{"compound": "Ge3 Hf5 Os1", "space_group": "P6₃/mcm, No. 193", "method": "DFT (PBEsol)", "magnetic moment per atom [μB per atom]": 0.00}
{"compound": "Ni5SiO8", "space_group": "C2/m", "system": "double counting: following, bands: r2scan, kelvin: 600, wavelength: 633", "method": "r2SCAN+DMFT at 600 K with no U on the anions, paramagnetic, from the conductivity under 0.5 eV", "remark": "as a metal, which may be false", "effective plasma frequency ωp from the DMFT optical spectral weight below 0.5 eV [eV]": 1.10}
{"compound": "B4 Cr3 Ge1", "space_group": "P6̄m2, No. 187", "method": "a learned potential, harmonic, on a structure that the potential relaxed and DFT didn't", "lowest Γ-point optical phonon frequency from a machine-learned potential (negative if imaginary) [1/cm]": 139, "highest Γ-point phonon frequency without LO-TO splitting (machine-learning potential) [1/cm]": 947, "MLIP-predicted frequency of the softest cell-doubling mode (negative for an unstable mode) [1/cm]": 79, "wavenumber of the largest imaginary mode from a machine-learned force field (written as negative, 0 if absent) [1/cm]": 0, "maximum phonon frequency (machine-learning potential) [1/cm]": 985, "first moment of the normalised phonon DOS from a machine-learned potential [1/cm]": 451}
{"compound": "Bi4 Mg2 Sn1", "space_group": "R3m, No. 160", "method": "r2SCAN meta-GGA", "atomic volume [Å3/atom]": 31.7}
{"compound": "Ru2 Ta1", "space_group": "Pnma, No. 62", "system": "spin-orbit: if heavy", "method": "the bands' velocities (r2SCAN, with PBEsol's spin-orbit correction)", "plasma frequency (r2SCAN, with any SOC correction) [eV]": 3.49}
{"compound": "Al1 As3 Ga2(112̄0) surface", "space_group": "P3m1, No. 156", "method": "r2SCAN meta-GGA", "VBM depth below vacuum [eV]": 5.31}
{"compound": "Ac1 Sb1", "space_group": "Fm3̄m, No. 225", "method": "r2SCAN+rVV10", "density ρ [g cm⁻³]": 7.46, "energy relative to competing phases [meV per atom]": -331, "E_coh per atom [eV/atom]": 4.82}
{"compound": "O3 Pd1 Zn2", "space_group": "P4₂/mmc, No. 131", "method": "r2SCAN meta-GGA", "modulus of rigidity [GPa]": 35, "E-modulus [GPa]": 97}
{"compound": "wurtzite ZnO", "method": "DD-r2SCANH with spin-orbit coupling", "bandgap difference (lowest direct − fundamental, DD-r2SCANH) [eV]": 0.00}
{"compound": "In3SbTe3", "space_group": "Cm", "system": "(201) surface", "method": "r2SCAN+rVV10", "γ_surf [J m⁻²]": 0.42}
{"compound": "Ag1 As1 Ca2 Ni2 O12 V2", "space_group": "Ibca, No. 73", "method": "r2SCAN+U", "remark": "the magnetic order is undecided", "largest local moment [μ_B]": 1.71, "magnetic polarization J [T]": 0.00, "energy advantage of parallel spin alignment over the best alternative arrangement [meV per magnetic atom]": -1}
{"compound": "O2 V1", "space_group": "P4₂nm, No. 102", "method": "r2SCAN meta-GGA", "density ρ [g cm⁻³]": 4.71, "energy relative to competing phases [meV per atom]": 9, "E_coh per atom [eV/atom]": 6.08, "N(EF) [per eV per atom]": 0.31, "experimental value": "O2 V1 (P21/c): density = 4.65 g/cm³; O2 V1 (P21/c): cohesive energy = 5.96 eV per atom (heats of formation)"}
{"compound": "MoRuB4", "space_group": "Pmma", "method": "r2SCAN meta-GGA", "magnetic moment per atom [μB per atom]": 0.00}
{"compound": "La2 Y1", "space_group": "Cmcm, No. 63", "method": "DFT (PBEsol)", "magnetic moment per atom [μB per atom]": 0.00}
{"compound": "Li3 N6 O10 Y13", "space_group": "P4/mmm, No. 123", "system": "compare: mixture", "method": "LDA against the same mixture relaxed again", "ΔE_LDA vs. competing-phase mixture [meV per atom]": 19}
{"compound": "B4 Ca1 Mn1", "space_group": "P4/mmm, No. 123", "method": "r2SCAN meta-GGA", "density ρ [g cm⁻³]": 3.56, "energy relative to competing phases [meV per atom]": 120, "E_coh per atom [eV/atom]": 5.34, "N(EF) [per eV per atom]": 0.13}